DFT results

Task: estimate the r2SCAN+rVV10 result for Ti3VSi4 (space group Pm) (remark: doubtful: it includes the strain energy of another functional's geometry).
Answer: heat of formation -0.71 eV per atom

Task: estimate the DFT (PBEsol) result for TaVC$_2$ (space group P$\bar{6}$m2, no. 187).
Answer: heat of formation -0.34 eV per atom

Task: estimate the DFT (PBEsol) result for a 2D sheet of Ga$_2$Te$_2$ClI (remark: doubtful).
Answer: ionization energy 6.04 eV

Task: estimate the GW (G0W0 from PBE) result for beryllium chloride (space group P$\bar{3}$m1, no. 164).
Answer: calculated direct band gap 8.515 eV

Task: estimate the hybrid DFT (HSE06) result for tetragonal zirconia.
Answer: calculated E$_{gap}$ 5.73 eV
In experiments on it, the band gap is 5.8 eV (tetragonal).

Task: estimate the DFT (PBE) result for Cs$_2$ClBr (space group C2/m, no. 12) (+1.6% (001) biaxial strain).
Answer: ΔE vs. the undeformed cell 1.300 meV atom⁻¹ and avg. in-plane stress (+ = tension) 0.306 GPa

Task: estimate the DFT (r2SCAN) result for Al$_4$NAsSb$_2$ (space group R3m, no. 160) (in the Ga$_4$NAsSb$_2$ lattice).
Answer: N(E) within ~0.2 eV of E$_F$ 0.143 states/eV per atom

Q: What does DFT (PBEsol) give for Ti$_2$N$_2$O (space group Cmc2$_1$, no. 36) (remark: doubtful)?
A: The m$_h$* (harmonic average over directions) is 1.935 m_e.

Task: estimate the DFT (PBEsol) result for RuGeS$_4$ (space group Cmmm, no. 65) (P = 2.5 GPa).
Answer: a 7.541 Å, cell length b 7.628 Å, lattice parameter c 3.667 Å, volumetric mass density 4.754 g/cm3, mean distance to the closest neighbouring atom 2.323 Å and avg. NN distance at the Ge site (6 neighbors) 2.364 Å

Task: estimate the PET-OMAD-S (machine-learned potential) result for TaSiC$_2$ (space group P3m1, no. 156).
Answer: lowest Γ-point phonon frequency excluding acoustic modes (imaginary reported as negative) 47.20 cm^-1

Task: estimate the DFT (r2SCAN) result for willemite-II silicon nitride (-1% uniaxial strain parallel to [111]).
Answer: ΔE vs. the undeformed cell 1.635 meV atom⁻¹ and σ (uniaxial, tension positive) -5.506 GPa

Q: What does PET-OMat-S (machine-learned potential) give for GaAlN$_2$ (space group P3m1, no. 156) (+2.25% (0001) biaxial strain)?
A: The ΔE vs. the undeformed cell is 14.33 meV atom⁻¹ and the avg. in-plane stress (+ = tension) is 8.774 GPa.

Q: What does revTPSS give for Sc$_2$GeHfO$_7$ (space group Cm, no. 8) (+1% (001) biaxial strain)?
A: The calculated direct band gap is 4.611 eV.

Task: estimate the r2SCAN+rVV10 result for Sn$_2$S$_2$SeTe (space group P3m1, no. 156).
Answer: N(E) within ~0.2 eV of E$_F$ 0.209 states/eV per atom

Task: estimate the DFT (PBE) result for Ti$_2$CO (space group R$\bar{3}$m, no. 166).
Answer: V/N 10.1 Å^3/atom

Task: estimate the DFT (LDA) result for PbHf$_2$SiO$_8$ (space group P2, no. 3).
Answer: calculated direct band gap 1.951 eV